DFT results

InAlSb2 in R3m, (11-20) surface, 4.5 Å film
functional: PBE
electron affinity (EA): 3.5 eV

SnCuO2, Sb substituting for Cu in a sheet, 25% Sb
functional: LDA
remark: doubtful: the average over energy may be far from the value at the Fermi level itself, and can even change the other way
electronic density of states near the Fermi level (within about 0.4 eV): 0.175 states/eV per atom

hexagonal MoTe₂, free-standing 2D crystal, 2-layer-thick film
functional: rev-vdW-DF2
cleavage energy: 0.4 J m⁻²

AlMo₃ in Immm
functional: SevenNet-l3i5 (machine-learned potential)
remark: without LO-TO splitting
highest Γ-point phonon frequency: 280 cm⁻¹

BiTeCl in P6₃mc, free-standing 2D crystal, layer number N = 1
functional: LDA
remark: doubtful: it includes the strain energy of another functional's geometry
enthalpy of formation: -0.6 eV atom⁻¹

SnGeSi in C2/m, (100) facet, 6.2 Å film with H-terminated surfaces
functional: PBEsol
surface energy referenced to the bulk and molecular H₂: 0.435 J m⁻²

Hf2Sn2S7Se in Cm
functional: HSE06
theoretical maximum gap around the Fermi energy: 1.017 eV
theoretical HOMO-LUMO gap: 1.017 eV

chalcopyrite GaCuSe₂ in I4̄2d, nickel substituting for copper, 1-in-8 replacement
functional: PBEsol
energy of substitution: 0.6 eV

CoNi in R-3m, (10-10) surface, 3.5 Å film
functional: PET-OMat-S (machine-learned potential)
surface energy σ: 2.4 J m⁻²

Ir2Zn11 in I-43m, Fe substituting for Ir, 1 in 4
functional: PET-OMat-S (machine-learned potential)
energy of substitution: 1.1 eV

GaInS₂, neutral gallium monovacancy in a sheet, 36-atom host supercell, chemical potentials taken from the elemental phases
functional: MACE-MPA-0 (machine-learned potential)
formation energy: 2.1 eV

Pt4SSe7 in Pm, sheet, 1 layer
functional: LDA
remark: doubtful
electron affinity (EA): 4.6 eV